Calculated properties

- a free-standing (100) film of 5 cation layers cut from polar orthorhombic (Pca21) Hf0.5Zr0.5O2, polar axis c, Hf and Zr in alternate planes, bare: r2SCAN+rVV10 (remark: not checked against measurements) surface energy (mean of both faces) 1.86 J/m², energy relative to the bulk monoclinic (P21/c) phase 630.0 meV per cation, energy of the crystal that it was cut from relative to the bulk monoclinic (P21/c) phase 38.7 meV per cation, vacuum level at the polarization's positive face minus that at its negative face -0.13 eV
- a free-standing (101) film of 5 cation layers cut from tetragonal (P42/nmc) ZrO2, indexed on a 3.6 × 3.6 × 5.2 Å cell, in-plane lattice relaxed, with areas as cut, bare: LDA on r2SCAN+rVV10 geometries (remark: not checked against measurements) surface energy (mean of both faces) 1.16 J/m², energy relative to the bulk monoclinic (P21/c) phase 383.2 meV per cation, energy of the crystal that it was cut from relative to the bulk monoclinic (P21/c) phase 54.7 meV per cation, magnitude of the difference between its faces' vacuum levels 0.00 eV
- Pbcn HfO2 (100) slab in vacuum (6 cation layers), orientation referred to a 4.9 Å × 5.7 Å × 5.2 Å cell, in-plane strain εxx = εyy = +1.5%, uncovered faces: LDA on r2SCAN+rVV10 geometries (remark: not checked against measurements) surface energy (mean of both faces, relative to the equally strained crystal) 1.98 J/m², energy relative to the bulk monoclinic (P21/c) phase without strain 834.0 meV per cation, energy of the equally strained crystal that it was cut from relative to the bulk monoclinic (P21/c) phase without strain 204.6 meV per cation, magnitude of the difference between its faces' vacuum levels 0.00 eV
- unsupported (100) thin film of I41/amd anatase TiO2 with a thickness of 8 metal-atom layers, (2×1) surface cell of 72 Å², 2 NH3 adsorbed per side: LDA on r2SCAN+rVV10 geometries (remark: not checked against measurements) surface energy (mean of both faces, relative to the crystal and free NH3 at 0 K) 0.46 J/m², energy change from the bare film (per NH3 taken up, negative if favorable) -1.013 eV